When YAB (YAB) (R32, rhombohedral) is calculated with DFT (r2SCAN), the max. EO coefficient r_ij is 1.43 pm/V, the maximum electro-optic figure of merit n³r is 8.05 pm/V and the largest n³r divided by the dielectric constant along the field is 0.82 pm/V. We ran PBEsol+SOC on hexagonal LuAgSn (P-62m, hexagonal) and found that its Eliashberg coupling constant λ is 0.12, its share of the total EPC constant due to the three lowest-frequency phonon branches is 21 %, its critical temperature for superconductivity is 0.00 K, its anisotropic superconducting transition temperature is 0.00 K, its γ (with electron-phonon mass enhancement) is 1.2 mJ/(K² mol of formula units) and its electronic density of states N(E_F) for both spin directions is 0.15 per eV per atom. When monoclinic YInS3 (P2_1/m, monoclinic) is calculated with hybrid DFT (HSE06), the ion-clamped dielectric constant is 5.04, the optical refractive index is 2.24, the optical anisotropy Δn is 0.039, the sub-bandgap reflectance is 0.147 and the electronic dipole polarizability is 18.7 Å³ per formula unit. We ran r2SCAN+SOC on monoclinic Cu2ZnSiSeS3 (Cm, monoclinic) and found that its 900 K thermoelectric power (TEP) without doping is -550 μV/K.